Simulation summary

crystal; space group; case; functional; remark; result; experiment
hexagonal La3Ni2RhZn3 (11-21); No. 189; treated as non-magnetic; r2SCAN meta-GGA; -; surface energy γ 0.99 J m-2; -
tetragonal Mn2Ga5; No. 127; elements: metals; r2SCAN meta-GGA; -; E_form of the lowest-energy stoichiometric antisite pair 1.65 eV; -
K3Sr2Ca2Bi3F20; Cmm2; (111) surface; r2SCAN meta-GGA; -; surface energy γ 0.42 J m-2; -
triclinic Co12[BO(OH)2](OH)23; No. 1; -; r2SCAN+U+rVV10; -; cell volume per atom 9.9 Å3/atom; -
monoclinic BiZr8Te15; No. 8; -; r2SCAN meta-GGA; -; formation energy -0.99 eV atom⁻¹; -
rhombohedral Pb2Sc4Ta3N6; No. 160; -; r2SCAN meta-GGA; -; cell volume per atom 13.9 Å3/atom; -
L12 Ni3Sn; Pm-3m; -; r2SCAN meta-GGA; -; formation energy -0.13 eV atom⁻¹; Ni3Sn (LT, P63/mmc): formation enthalpy = -93.8 kJ/mol (298 K)
cubic HfSb; No. 198; -; r2SCAN meta-GGA; -; "shear modulus G 61 GPa; modulus of elasticity 155 GPa"; -
rhombohedral Sc2Mg2Zr2Nb4CuAl9; No. 166; -; DFT (PBEsol); -; "ρ 4.81 g/cc; decomposition energy ΔEd (compound minus competing phases) 56 meV per atom; electronic DOS g(EF) 0.60 per eV per atom"; -
trigonal Ta4Pt3Te6S8; No. 147; -; r2SCAN meta-GGA; -; calculated Eg 0.00 eV; -
hexagonal Ti2GaN (10-10); No. 194; -; r2SCAN meta-GGA; -; surface energy γ 1.76 J m-2; -
trigonal In5Al7N7 (0001); No. 156; -; r2SCAN meta-GGA; on the second side of (0001), next to In; "r²SCAN barrier height Eb for dissociative chemisorption of gaseous H2 1.44 eV; r2SCAN saddle-point energy for H2 dissociation 1.44 eV; adsorption energy ΔE_ads of H2 dissociated into neighboring fragments, calculated with r2SCAN 1.14 eV"; -
triclinic MnPd15AsS15 (100); No. 1; -; r2SCAN meta-GGA; -; surface energy γ 0.84 J m-2; -
monoclinic VO(AsO4); No. 14; (010)-oriented surface; r2SCAN+rVV10; -; valence band maximum below the vacuum level 7.89 eV; -
tetragonal Ba2YIn2O3; No. 129; -; r2SCAN meta-GGA; -; total magnetic moment per atom 0.00 Bohr magnetons per atom; -
monoclinic Hf6PtC4Cl3; No. 12; -; r2SCAN meta-GGA; -; cell volume per atom 16.1 Å3/atom; -
trigonal La4Cu3Ge2O6; No. 164; -; r2SCAN meta-GGA; -; "ρ 6.86 g/cc; decomposition energy ΔEd (compound minus competing phases) 167 meV per atom; cohesive energy of the solid 5.77 eV atom⁻¹; electronic DOS g(EF) 0.13 per eV per atom"; -
Ti8Ru13Ge7; Cm; -; r2SCAN meta-GGA; the magnetic order is undecided; "maximum local magnetic moment 1.08 μ_B; saturation magnetisation μ_0M_s 0.00 T; spin polarization ratio at the Fermi energy (absolute value) 0.00 %; FM stabilisation energy against the most favourable competing order -4 meV per magnetic atom"; -
orthorhombic ZnAl4As4Te; No. 36; -; r2SCAN meta-GGA; -; total magnetic moment per atom 0.00 Bohr magnetons per atom; -
triclinic Zn2GaF7; No. 2; -; HSE06 hybrid DFT; -; "calculated lowest direct bandgap 6.64 eV; bandgap calculated with spin–orbit coupling (SOC) 6.60 eV"; -
chair graphane (CH); -; (0001)-oriented surface; r2SCAN+D4; -; valence band maximum below the vacuum level 4.82 eV; -
hexagonal KNbTe2; No. 194; -; HSE06 hybrid DFT; -; calculated Eg 1.07 eV; -
orthorhombic InNHCl; No. 31; -; HSE06+D3; -; formation energy -0.65 eV atom⁻¹; -
monoclinic ZrIr2Zn; No. 12; -; r2SCAN meta-GGA; -; formation energy -0.70 eV atom⁻¹; -
orthorhombic Gd3NbO7; No. 63; -; r2SCAN meta-GGA; -; calculated Eg 3.22 eV; -
monoclinic Ti4VN5; No. 12; H interstitial (H_{i}); r2SCAN meta-GGA; -; "binding energy of a single interstitial H atom -2.43 eV; lattice volume expansion due to a single hydrogen interstitial 4.1 Å^3; net spin moment change of the simulation cell after inserting one hydrogen atom 0.06 μ_B"; -
NiAgCd2; Fm-3m; -; r2SCAN meta-GGA; -; bulk modulus K 107 GPa; -
monoclinic K4Ta2Se9; No. 13; -; r2SCAN meta-GGA; -; formation energy -1.06 eV atom⁻¹; -
monoclinic La9C56; No. 12; -; r2SCAN+rVV10, for its lowest face; -; "E_surf 0.40 J m-2; work function Φ 2.01 eV"; -
Mg2GeSiN4; Pc; -; r2SCAN meta-GGA; -; formation energy -1.05 eV atom⁻¹; -
orthorhombic Ti3Al6Ge (131); No. 65; -; DFT (PBEsol); -; surface energy γ 1.65 J m-2; -
rhombohedral Sc2CuAl3 (01-15); No. 166; -; r2SCAN meta-GGA; -; surface energy γ 1.62 J m-2; -